First-principles data

PET-OMat-S (machine-learned potential) gives RuCoPd2Si8 (R-3m) a bulk modulus of 145 GPa.

PET-MAD-S 1.6+D3(BJ) (machine-learned potential) gives Al2GaB3P6 (Cm) a shear modulus (Hill average) of 77.48 GPa, a Young's modulus (Hill average) of 185.8 GPa, a highest zone-centre vibration of the computed cell of 721.1 cm⁻¹, an energy of mixing from GaBP2 and AlBP2 in the R3m structure of 0.340 meV/atom, a Poisson's ratio (Hill average) of 0.199 and a Vickers hardness (empirical estimate) of 11.70 GPa.

DFT (r2SCAN) predicts that LaSiGeNbO<sub>8</sub> (No. 119) has a shear modulus (Hill average) of 52.19 GPa, a Young's modulus (Hill average) of 142.3 GPa, an elastic constant C11 of 296.9 GPa, an elastic constant C12 of 56.69 GPa, an elastic constant C13 of 114.0 GPa and an elastic constant C33 of 459.0 GPa.

DFT (PBE) predicts that the (010) surface of Al3PAs2 (Imm2) (18.0 Å film) has an ionization energy of 5.41 eV.